aq. reaction producing NH3 + SiF3(OH) from SiF3(NH2) + H2O, pure water as a continuum only, non-dissociated solutes at 1 mol/L by ωB97M-V/C-PCM//B3LYP-D4 (remark: checked against only a few measurements) → Gibbs free energy of reaction at 25 °C -37.5 kJ/mol
aq. reaction producing H2O + GeF2(GeH3)(OGeH3) from H2O2 + GeF2(GeH3)2, pure water as a continuum only, non-dissociated solutes at 1 mol/L by ωB97M-V/SMD//B3LYP-D4 (remark: checked against only a few measurements) → Gibbs free energy of reaction at 25 °C -375.6 kJ/mol, electronic energy difference ΔEel (products minus reactants) -391.1 kJ/mol